DFT results

compound; symmetry; system; theory; remark; result
fcc nickel; -; substitutional tungsten (WNi), 1 in every 27 substituted; PBEsol; doubtful; "density of electronic states g(E) within roughly 0.4 eV on either side of the Fermi level 1.454 states/eV per atom; total spin magnetic moment of the cell 11.82 μ_B"
Mo1 Si1 Ti1; Pnma, #62; vanadium substituting for molybdenum, 1 in every 8 substituted; PBEsol; -; substitution energy -0.37 eV
NiCu3; P4/mmm; (110) surface, 5.3 Å film; HISS; -; density of electronic states g(E) within roughly 0.2 eV on either side of the Fermi level 0.325 states/eV per atom
Ge1 O6 Ti2; P42/mnm, #136; -; r2SCAN+D3(BJ)-ATM; -; atomic volume 10.0 Å^3/atom
Bi4 La3 Li3; I-43d, #220; -; HSE06; -; calculated bandgap 0.68 eV
Al4 As1 P3; P3m1, #156; -; PET-OMat-S+D3(BJ) (machine-learned potential); without LO-TO splitting; highest Γ-point phonon frequency 462 cm⁻¹
InAlPSb; P3m1; -; LAK; -; calculated bandgap 0.77 eV
Ga1 In7 Se8; P3m1, #156; neutral gallium self-interstitial (Ga(i)), 48-atom supercell, referenced to the pure elements; HSE06+D3(BJ); doubtful: it includes the strain energy of another functional's geometry; ΔE_f 1.51 eV